Simulation summary

## rhombohedral K3TaSeTe3 (space group R3m), uniaxial strain ε = +1.6% along [1-100]
DD-r2SCANH results
computed lowest direct band-gap energy E_dir: 2.753 eV